{"formula": "Ru2CuAl3", "sg": "No. 65", "xc": "rev-vdW-DF2", "average DOS within approximately ±0.2 eV of the Fermi level [states/eV per atom]": 0.326}
{"formula": "InAl3N2As2", "sg": "No. 156", "case": "[1-100], [11-20] shear strain component = +3.6%", "xc": "HSE06 hybrid DFT", "average DOS within approximately ±0.2 eV of the Fermi level [states/eV per atom]": 0.034, "energy difference ΔE with respect to the unstrained lattice [meV/atom]": 2.715, "shear stress σs [GPa]": 1.373}
{"formula": "ZrSe", "sg": "No. 129", "case": "at the lattice parameters of ZrS", "xc": "r2SCAN meta-GGA", "average DOS within approximately ±0.2 eV of the Fermi level [states/eV per atom]": 0.619}
{"formula": "YPtAuAg", "sg": "No. 119", "case": "+1% strain along [001], no Poisson relaxation", "xc": "MS-PBEl", "average DOS within approximately ±0.2 eV of the Fermi level [states/eV per atom]": 0.360, "average Fermi velocity [10⁵ m/s]": 5.898, "energy difference ΔE with respect to the unstrained lattice [meV/atom]": 1.078, "axial stress under uniaxial loading (tensile positive) [GPa]": 1.957}
{"formula": "HfTiAl2", "sg": "No. 123", "xc": "DFT-LDA", "average DOS within approximately ±0.2 eV of the Fermi level [states/eV per atom]": 0.822, "average Fermi velocity [10⁵ m/s]": 4.054}
{"formula": "TaNbSi", "sg": "No. 69", "xc": "DFT (PBEsol)", "average DOS within approximately ±0.2 eV of the Fermi level [states/eV per atom]": 0.618, "polycrystalline shear modulus in the Voigt-Reuss-Hill approximation [GPa]": 111.9, "modulus of elasticity (Hill average) [GPa]": 286.1, "Drude plasma energy ħω_p averaged over directions [eV]": 3.165, "ρ0λ averaged over transport directions [10⁻¹⁶ Ω m²]": 19.15, "Poisson's ratio from the Hill-averaged bulk and shear moduli": 0.279}
{"formula": "ZrNbV4", "sg": "No. 216", "case": "+1% strain along [111], no Poisson relaxation", "xc": "DFT (PBEsol)", "average DOS within approximately ±0.2 eV of the Fermi level [states/eV per atom]": 1.748, "energy difference ΔE with respect to the unstrained lattice [meV/atom]": 1.034, "axial stress under uniaxial loading (tensile positive) [GPa]": 1.845}
{"formula": "Ca2Cu2PAs", "sg": "No. 187", "case": "-1.6% uniaxial strain parallel to [1-100]", "xc": "DFT (PBEsol)", "average DOS within approximately ±0.2 eV of the Fermi level [states/eV per atom]": 0.184, "energy difference ΔE with respect to the unstrained lattice [meV/atom]": 2.590, "axial stress under uniaxial loading (tensile positive) [GPa]": -2.735}